First-principles data

As measured, SiC (phase not stated) has a mean surface energy of 2.8 J/m² (ceramic). Calculations on the (10-10) surface of SiC in P63/mmc (12.4 Å film) with PET-OMat-S (machine-learned potential) yield a surface energy of 2.6 J/m2.

With PBE, we obtain for neutral Sb on the Al site (next to 2 P and 2 Sb) in Al₄P₃Sb in Amm2 (32-atom supercell, referenced to the pure elements) (remark: doubtful) a formation enthalpy of 2.6 eV.

With AM05, we obtain for the (110) surface of TiGeSi in F222 (4.3 Å film) (remark: doubtful) a density of electronic states g(E) within roughly 0.2 eV on either side of the Fermi level of 0.471 states/eV per atom.

With HSE06, we obtain for the (11-20) surface of HgZnTe₂ in R3m (8.8 Å thick) an ionization energy of 5.5 eV.

Calculations on an isolated sheet of NbSn₂Se₆ in C2/m (1 layer thick) with PBE+D3(BJ) yield a density of electronic states g(E) within roughly 0.2 eV on either side of the Fermi level of 0.230 states/eV per atom.

With PBE, we obtain for Si at the Ga position in In₂GaAlN₄ in I-4 (substitution level 1/4) a lattice parameter a of 4.778 Å, a c of 9.291 Å, a mean dopant–neighbour distance over the 4 closest atoms of 1.796 Å and a relative change in mean atomic volume of -0.797 %.

With r2SCAN+rVV10, we obtain for Cl at the S position in Ga₂SeS in P-6m2 (substitution level 1/8) a ΔE_sub of 1.1 eV.

Calculations on Cs₅KCl₆ in C2/m with LDA yield a ρ of 4.167 g cm⁻³, an average nearest-neighbor distance ⟨dNN⟩ of 3.348 Å, a lattice parameter a of 11.17 Å, a cell parameter along the b axis of 7.870 Å, a c of 8.763 Å and a conventional unit cell angle β of 108.6 degrees.

With PBEsol, we obtain for TiIrSi2 in P21/m a lattice parameter a of 4.643 Å, a cell parameter along the b axis of 3.992 Å and a c of 6.105 Å.

Calculations on the (010) surface of PdS2 in Pbca (11.2 Å film) with PBE (remark: doubtful: it includes the strain energy of another functional's geometry) yield a surface energy of 0.5 J/m2.

With PBEsol, we obtain for Cd substituting for Al (site 2 of 2) in InGa3Al2N6 in P3m1 (1 in 6) a ΔE_sub of 5.1 eV.

With LDA, we obtain for TiSnS₂Se₂ in Pm a density of electronic states g(E) within roughly 0.2 eV on either side of the Fermi level of 0.281 states/eV per atom.

Experimentally, SiO2 (phase not stated) has an electron affinity of 0.9 eV. Calculations on the (001) surface of alpha-cristobalite silicon dioxide in P4₃2₁2 (5.3 Å thick) with HSE06@PBE yield an electron affinity of 3.7 eV.

Calculations on Sb at the S position in MnS (manganese monosulfide) in R-3m (substitution level 1/14) with PBE (remark: doubtful) yield a total spin moment per cell of 0.002 μ_B and a maximum local spin moment of 4.078 μ_B.

With PBEsol, we obtain for the (11-20) surface of SrMg2Bi2 in P-3m1 (9.6 Å film) an ionization energy of 4.1 eV.

Calculations on neutral Sc on the Th site in ThSc₃As₄ in Pm-3m (32-atom supercell, referenced to the pure elements) with MACE-MPA-0 (machine-learned potential) yield a formation enthalpy of -0.6 eV.

With r2SCAN, we obtain for the (101) surface of Co₅Ge₂Si₃ in P4/mmm (10.8 Å thick) a density of electronic states g(E) within roughly 0.2 eV on either side of the Fermi level of 0.436 states/eV per atom, a near-EF spin polarization of 10.44 % and a maximum local spin moment of 1.229 μ_B.

With PBE, we obtain for Br substituting for S in Co3Sn2S2 in R-3m (1 in 8) a calculated ε(lowest unoccupied) − ε(highest occupied) of 0.000 eV.

With optB88-vdW, we obtain for the (110) surface of K₃GaP₂ in C2/c (21.8 Å thick) an ionization energy of 3.6 eV.

Calculations on the (11-20) surface of ferroelectric LN (7.8 Å thick) with PBE yield an average nearest-neighbor distance ⟨dNN⟩ of 1.879 Å, a film thickness (nucleus to nucleus) of 8.142 Å and a shortest interatomic distance d_min of 1.767 Å.

Calculations on As at the P position (site 1 of 2) in CaFeP₂O₇ in P-1 (substitution level 1/8) with PBEsol yield a total spin moment per cell of 16 μ_B and a maximum local spin moment of 3.376 μ_B.

With PET-MAD-S 1.6 (machine-learned potential), we obtain for Ta₂N (ditantalum nitride) in P-31m an average volume per atom of 13 Å³/atom.

Calculations on the (11-20) surface of SiGe₃ in R3m (hydrogen-terminated film, 4.0 Å thick) with HSE06@PBE yield a calculated VBM–CBM gap of 2.7 eV.

Calculations on a (111)-oriented slab of Au (gold) (around 13 Å in thickness) with PBEsol yield a density of electronic states g(E) within roughly 0.2 eV on either side of the Fermi level of 0.268 states/eV per atom.